First-principles data

- NaTa2Mo2C4F (space group P4/nmm, #129): r2SCAN shear modulus 127 GPa, Young's modulus 311 GPa
- MgI2 (0001) [P-3m1]/WS2 (0001) [P63/mmc] junction, fit 2: r²SCAN+rVV10 work of interfacial separation 0.229 J/m^2, smallest cross-interface atomic separation 3.64 Å, interface dipole barrier -0.0992 eV
- Hf4Ta2GaC5 (space group P63/mmc, #194): r2SCAN compression modulus 229 GPa
- GaS monolayer in contact with TaS2: r²SCAN+rVV10 with HSE06 band edges (remark: this method failed a lab check: a barrier's change between two contacts, against spectra) n-SBH 2.36 eV, p-SBH 0.919 eV
- Fm-3m BaF2(111) on Fm-3m LiCl(100): r²SCAN+rVV10 work of interfacial separation 0.484 J/m^2, smallest cross-interface atomic separation 1.92 Å, interface dipole barrier -1.11 eV
- HfO (space group P-62m, #189): r2SCAN formation energy -2.79 eV/atom
- monolayer MoTe2 on 1T-TaSe2: r²SCAN+rVV10 unrelaxed interfacial cleavage energy 0.352 J/m^2, interlayer spacing at the contact 3.38 Å, contact work function 4.84 eV
- Ti3MoN (space group Pm-3m): r2SCAN magnetic moment per atom 0.00 Bohr magnetons per atom
- KCl (100) [Fm-3m]/GeO2 (100) [P42/mnm] junction: r²SCAN+rVV10 work of interfacial separation 0.341 J/m^2, smallest cross-interface atomic separation 2.69 Å, interface dipole barrier -0.632 eV
- ScZrTiOs3 (space group P4mm, #99): r2SCAN crystallographic density D_x 12.91 g/cm^3, energy relative to competing phases 32 meV per atom, energy of cohesion 7.03 eV/atom, DOS(E_F) 0.33 per eV per atom
- I41/amd ScPO4(100) on Fd-3m Si(111): r²SCAN+rVV10 with HSE06 band edges valence band step from Si to ScPO4 -4.89 eV, conduction band step from Si to ScPO4 0.704 eV
- Ti5SnN2 (space group Cmmm): r2SCAN volume per atom 13.9 Å³ per atom
- InAs0.875Sb0.125/AlSb on InAs(001): HSE06 with spin–orbit coupling conduction band step from InAs0.875Sb0.125 to AlSb 1.35 eV, valence band step from AlSb to InAs0.875Sb0.125 -0.0634 eV, calculated E_g(InAs0.875Sb0.125) 0.136 eV, calculated E_g(AlSb) 1.42 eV
- Ti6Sn2N (space group I4/mmm): r2SCAN crystallographic density D_x 6.21 g/cm^3, energy of cohesion 5.09 eV/atom, DOS(E_F) 0.541 per eV per atom
- phosphorene monolayer in contact with Nb2CS2: r²SCAN+rVV10 unrelaxed interfacial cleavage energy 0.339 J/m^2, interlayer spacing at the contact 3.30 Å, contact work function 5.78 eV, vacuum-level shift ΔE_vac upon sheet adsorption -0.537 eV
- Ta2N3F(10-1) surface (space group P21, #4): r2SCAN surface energy per unit area 1.05 J/m^2
- KCl (100) [Fm-3m]/MgTe (10-10) [P63mc] junction: r²SCAN+rVV10 work of interfacial separation 0.337 J/m^2, smallest cross-interface atomic separation 2.44 Å, interface dipole barrier -1.99 eV
- P42/mnm SnO2(100) on Cmc21 Si2N2O(110): r²SCAN+rVV10 work of interfacial separation 2.02 J/m^2, smallest cross-interface atomic separation 1.66 Å, interface dipole barrier 0.501 eV
- Zr in the Al matrix (T = 600 K): r2SCAN volume increase per atom of solute in solid solution 9.44 Å^3
- Zr2Se (010) [Pnnm]/CaZn2As2 (0001) [P-3m1] junction: r²SCAN+rVV10 (remark: this method failed a lab check: work of separation) work of interfacial separation 1.69 J/m^2
- F-43m GaAs(110) on Pnma Sr3GeO(100): r²SCAN+rVV10 with HSE06 band edges valence band step from Sr3GeO to GaAs -0.851 eV, conduction band step from Sr3GeO to GaAs -0.203 eV
- PbMg2O4 (space group Imma, #74): r2SCAN magnetic moment per atom 0.00 Bohr magnetons per atom
- MoO3 (100) [Pnma]/MgCl2 (0001) [P-3m1] junction: r²SCAN+rVV10 work of interfacial separation 0.142 J/m^2, smallest cross-interface atomic separation 3.13 Å, interface dipole barrier -0.0652 eV
- BAs (111)A [F-43m] covered by In (101) [I4/mmm], fit 2: r²SCAN+rVV10 with HSE06 band edges (remark: this method failed a lab check: a barrier's change between two metals on one substrate) n-SBH 1.42 eV, p-SBH 0.337 eV
- ZnS (100) [F-43m]/MnSe (100) [Fm-3m] junction: r²SCAN+rVV10 work of interfacial separation 0.954 J/m^2, smallest cross-interface atomic separation 2.64 Å, interface dipole barrier 0.271 eV
- HfO2 (010) [Pbca] covered by GaP (110) [F-43m]: r²SCAN+rVV10 with HSE06 band edges valence band step from HfO2 to GaP 3.49 eV, conduction band step from HfO2 to GaP -0.309 eV
- Ir4Be3Si (space group I4/mmm), (211) surface: r2SCAN electron work function 4.71 eV
- IrPt on amorphous HfO2: r²SCAN with HSE06 band edges (remark: a learned potential made the glass; doubtful) p-SBH 2.78 eV
- Al (110) [Fm-3m]/BaSi2O5 (100) [Pnma] junction: r²SCAN+rVV10 (remark: this method failed a lab check: work of separation) work of interfacial separation 0.464 J/m^2
- Ba2CdSiF2 (space group P63/mmc, #194): r²SCAN+rVV10 formation energy -2.29 eV/atom
- β-AlxIn1−xGaO3 (x = 0.75)/β-AlGaO3 interface grown on β-AlGaO3(−201): a dielectric-dependent hybrid with spin–orbit coupling conduction band step from β-Al0.75In0.25GaO3 to β-AlGaO3 0.382 eV, calculated E_g(β-Al0.75In0.25GaO3) 5.64 eV, calculated E_g(β-AlGaO3) 6.33 eV
- Cmcm HfSi2(010) on Pna21 CdP2(100): r²SCAN+rVV10 with HSE06 band edges (remark: this method failed a lab check: a barrier's change between two metals on one substrate) n-SBH 1.03 eV, p-SBH 1.09 eV